Calculated properties

compound & case & theory & Pd–ligand Wiberg bond order (ring N donor) & lowest Pd–OH2 Wiberg bond index & largest Pd–O(water) Wiberg bond index \\
\hline
dication [Pd(C$_{3}$H$_{4}$N$_{2}$)(H$_{2}$O)$_{3}$]²⁺ in water & square planar, singlet, ligand bound by 1 ring N, protonated at ring N; ligand, in any protonation state: imidazole & ωB97M-V/SMD//B3LYP-D4 with no outer waters & 0.50 & 0.26 & 0.32 \\
dication [Pd(C$_{6}$H$_{5}$N$_{3}$)(H$_{2}$O)$_{3}$]²⁺ in water & square planar, singlet, ligand bound by 1 ring N, protonated at ring N; ligand, in any protonation state: benzotriazole & ωB97M-V/SMD//B3LYP-D4 with no outer waters & 0.47 & 0.27 & 0.32 \\